First-principles data

Within r2SCAN+rVV10, As2AuBa2Ni in P-6m2 is found to have an electric field gradient Vzz at Ba of -6.94 ×10²¹ V/m², a (Vxx − Vyy)/Vzz at the Ba site of 0.00, a size of the Ba NMR quadrupolar coupling CQ of 39.6 MHz and a highest nuclear quadrupole resonance frequency of barium of 19.8 MHz.
Within r²SCAN, Ni8RhSc3 in R3m is found to have an electric field gradient Vzz at Rh of 0.41 ×10²¹ V/m² and a (Vxx − Vyy)/Vzz at the Rh site of 0.00.
Within r²SCAN, LaZn5 in P6/mmm is found to have an electric field gradient Vzz at La of -1.10 ×10²¹ V/m², a (Vxx − Vyy)/Vzz at the La site of 0.00, a size of the La NMR quadrupolar coupling CQ of 5.46 MHz and a highest nuclear quadrupole resonance frequency of lanthanum of 1.17 MHz.
Li6S6U in R-3m was studied in r²SCAN, where its electric field gradient Vzz at Li equals 0.101 ×10²¹ V/m², its (Vxx − Vyy)/Vzz at the Li site equals 0.11, its size of the Li NMR quadrupolar coupling CQ equals 0.098 MHz, its highest nuclear quadrupole resonance frequency of lithium equals 0.049 MHz, its electric field gradient Vzz at U equals 6.72 ×10²¹ V/m² and its (Vxx − Vyy)/Vzz at the U site equals 0.00.
Within r²SCAN, Al2Co2Mn2NiPt in P-4m2 is found to have an electric field gradient Vzz at Mn of 1.18 ×10²¹ V/m², a (Vxx − Vyy)/Vzz at the Mn site of 0.78, a size of the Mn NMR quadrupolar coupling CQ of 9.42 MHz, a highest nuclear quadrupole resonance frequency of manganese of 2.58 MHz, an electric field gradient Vzz at Ni of -0.23 ×10²¹ V/m² and a (Vxx − Vyy)/Vzz at the Ni site of 0.00.
C2SiZr3 in P63/mmc was studied in r²SCAN, where its electric field gradient Vzz at Si equals -8.45 ×10²¹ V/m², its (Vxx − Vyy)/Vzz at the Si site equals 0.00, its electric field gradient Vzz at C equals 0.27 ×10²¹ V/m² and its (Vxx − Vyy)/Vzz at the C site equals 0.00.
C17H16ClNO2 in P-1 was studied in r2SCAN+rVV10, where its electric field gradient Vzz at N equals -7.18 ×10²¹ V/m², its (Vxx − Vyy)/Vzz at the N site equals 0.50, its size of the N NMR quadrupolar coupling CQ equals 3.55 MHz, its highest nuclear quadrupole resonance frequency of nitrogen equals 3.11 MHz, its electric field gradient Vzz at Cl equals 34.9 ×10²¹ V/m² and its (Vxx − Vyy)/Vzz at the Cl site equals 0.12.
Within r²SCAN, B2FeMoW in Imm2 is found to have an electric field gradient Vzz at Fe of 2.40 ×10²¹ V/m², a (Vxx − Vyy)/Vzz at the Fe site of 0.42, an electric field gradient Vzz at B of -0.32 ×10²¹ V/m², a (Vxx − Vyy)/Vzz at the B site of 0.63, a size of the B NMR quadrupolar coupling CQ of 0.315 MHz and a highest nuclear quadrupole resonance frequency of boron of 0.168 MHz.
Within r2SCAN+U, Ge3Li2NiO8 in P4332 is found to have an electric field gradient Vzz at Li of 0.046 ×10²¹ V/m², a (Vxx − Vyy)/Vzz at the Li site of 0.00, a size of the Li NMR quadrupolar coupling CQ of 0.045 MHz, a highest nuclear quadrupole resonance frequency of lithium of 0.022 MHz, an electric field gradient Vzz at Ni of -0.60 ×10²¹ V/m² and a (Vxx − Vyy)/Vzz at the Ni site of 0.00.
Within r2SCAN+U+rVV10, AgCl4KMn in P21/m is found to have an electric field gradient Vzz at Mn of 2.94 ×10²¹ V/m², a (Vxx − Vyy)/Vzz at the Mn site of 0.62, a size of the Mn NMR quadrupolar coupling CQ of 23.4 MHz and a highest nuclear quadrupole resonance frequency of manganese of 6.61 MHz.
LiPt4Si3Sr2 in P-4m2 was studied in r²SCAN, where its electric field gradient Vzz at Li equals 0.11 ×10²¹ V/m², its (Vxx − Vyy)/Vzz at the Li site equals 0.00, its size of the Li NMR quadrupolar coupling CQ equals 0.104 MHz, its highest nuclear quadrupole resonance frequency of lithium equals 0.052 MHz, its electric field gradient Vzz at Sr equals -2.98 ×10²¹ V/m² and its (Vxx − Vyy)/Vzz at the Sr site equals 0.19.
N2Sc4Te3 in Pnma was studied in r²SCAN, where its electric field gradient Vzz at N equals -1.43 ×10²¹ V/m², its (Vxx − Vyy)/Vzz at the N site equals 0.22, its size of the N NMR quadrupolar coupling CQ equals 0.705 MHz and its highest nuclear quadrupole resonance frequency of nitrogen equals 0.568 MHz.
O6SbSnV in P-31c was studied in r2SCAN+U, where its electric field gradient Vzz at Sn equals -0.56 ×10²¹ V/m², its (Vxx − Vyy)/Vzz at the Sn site equals 0.05, its electric field gradient Vzz at V equals 9.12 ×10²¹ V/m², its (Vxx − Vyy)/Vzz at the V site equals 0.01, its size of the V NMR quadrupolar coupling CQ equals 11.5 MHz and its highest nuclear quadrupole resonance frequency of vanadium equals 2.46 MHz.
Within r2SCAN+rVV10, Tl4PaU3S12 in Im-3m is found to have an electric field gradient Vzz at Tl of 0.24 ×10²¹ V/m², a (Vxx − Vyy)/Vzz at the Tl site of 0.00 and an electric field gradient Vzz at Pa of 0.00 ×10²¹ V/m².
Mg2Sn3O8 in C2/m was studied in r²SCAN, where its electric field gradient Vzz at Mg equals 0.66 ×10²¹ V/m², its (Vxx − Vyy)/Vzz at the Mg site equals 0.69, its size of the Mg NMR quadrupolar coupling CQ equals 3.17 MHz and its highest nuclear quadrupole resonance frequency of magnesium equals 0.884 MHz.
Within r²SCAN, CaNiSi2 in P63/mmc is found to have an electric field gradient Vzz at Ca of 0.38 ×10²¹ V/m², a (Vxx − Vyy)/Vzz at the Ca site of 0.00, a size of the Ca NMR quadrupolar coupling CQ of 0.371 MHz, a highest nuclear quadrupole resonance frequency of calcium of 0.079 MHz, an electric field gradient Vzz at Si of 1.10 ×10²¹ V/m² and a (Vxx − Vyy)/Vzz at the Si site of 0.00.